Calculated properties

* orthorhombic Rb<sub>4</sub>P<sub>3</sub> (021) surface (space group #63): RPBE ΔE<sub>ads</sub> of undissociated N<sub>2</sub> at the RPBE level -0.20 eV
* Ca2Fe9Al8 (space group R-3m), (10-11) surface: RPBE ΔE<sub>ads</sub> of undissociated N<sub>2</sub> at the RPBE level -0.78 eV